Simulation summary

Task: estimate the DD-r²SCAN result for a substitutional ruthenium impurity at the gallium site in wurtzite GaN (total magnetization (μB): 3 for q = 0, 4 for q = -1, metastable minimum for q = 0) (remark: a lower electronic state was found; the spin is unsure; the carrier changes its orbital on the way; from an extrapolated curve; such barriers missed their lab check, and real ones can be far lower).
Answer: classical barrier to electron trapping by the defect in charge state 0, from configuration-coordinate curves 0.00 eV

Task: estimate the B3LYP-D4/C-PCM with no outer waters result for the aqueous [TiOCl4]²⁻ ion (square pyramidal, singlet).
Answer: vibrational zero-point energy 19.1 kJ/mol and CN of Ti 5

Task: estimate the transition-state theory on HSE06-D3(BJ)//r²SCAN+rVV10 result for tris(dimethylamino)(methyl)silane adsorbed on amorphous Al2O3 with 7.2 OH per 100 Å² of surface (surface cell area 1.11 nm²) (remark: not checked against measurements; one patch of a glass that a learned potential made; the slab has a lower form).
Answer: E_a(molecular desorption, 250 °C) in the Arrhenius rate law 0.94 eV, common logarithm of k_des in s⁻¹ for the molecularly adsorbed species leaving intact at 150 °C 10.3 and common logarithm of k_des in s⁻¹ for the molecularly adsorbed species leaving intact at 250 °C 12.5

Q: What does r²SCAN+rVV10 give for the Mo_6 cluster on Ru(0001) with a 1/4 ML (2×2) O overlayer in hcp hollow sites (most stable 3D or vertical isomer) (remark: the slab's magnetism may be an artefact; the heaped form may be barely stable, or a saddle)?
A: The closest Mo···Mo contact within the cluster is 2.38 Å, the distance to the nearest surface O atom is 2.08 Å, the overall charge state of the cluster from Bader charge analysis is 2.28 e, the net Hirshfeld spin moment of the cluster is 0.0 Bohr magnetons and the E_adh (vs. isolated cluster at its as-adsorbed geometry, positive if bound) is 12.84 eV.